First-principles data

r²SCAN + SOC gives Bi1 La1 O6 Sr2 (space group R-3) a valence-band spin splitting of 0.00 meV, a coefficient α of the SOC-induced valence-band spin splitting of 0.00 eV Å, a conduction-electron spin splitting of 0.00 meV and a spin-splitting strength α in the conduction band of 0.00 eV Å.
r²SCAN + SOC gives O5 Sr2 U1 (space group P21/c) a valence-band spin splitting of 0.00 meV, a coefficient α of the SOC-induced valence-band spin splitting of 0.00 eV Å, a conduction-electron spin splitting of 0.00 meV and a spin-splitting strength α in the conduction band of 0.00 eV Å.